Simulation summary

Sc2Co3Ga (P63/mmc), (10-10) surface, 8.6 Å film by r2SCAN+rVV10 → work function 3.6 eV